Calculations on Sb5As3 (R3m, rhombohedral) with LAK (remark: doubtful: it includes the strain energy of another functional's geometry) yield an enthalpy of mixing ΔH_mix with respect to pure R-3m antimony and R-3m arsenic of 14.26 meV atom⁻¹.
With PW91, we obtain for SbAs3 (R3m, rhombohedral) (remark: doubtful: the cell and its end members may not have kept one structure) an enthalpy of mixing ΔH_mix with respect to pure R-3m antimony and R-3m arsenic of 13.29 meV atom⁻¹.
Calculations on Sb3As (R3m, rhombohedral) with PET-OMat-S (machine-learned potential) (remark: doubtful: the cell and its end members may not have kept one structure) yield an enthalpy of mixing ΔH_mix with respect to pure R-3m antimony and R-3m arsenic of 10.96 meV atom⁻¹.
With PET-OMat-S (machine-learned potential), we obtain for SbAs (R3m) (remark: doubtful: the cell and its end members may not have kept one structure) an enthalpy of mixing ΔH_mix with respect to pure R-3m antimony and R-3m arsenic of -12.31 meV atom⁻¹.